boron arsenide (F-43m, #216), under (111)[1-10] shear, all other stress components relaxed
functional: r²SCAN
d_min(B–As) at peak stress (neighbor pairs of the unstrained lattice): 2.02 Å
longest B-As distance at maximum stress among pairs that are neighbours in the undeformed lattice: 2.20 Å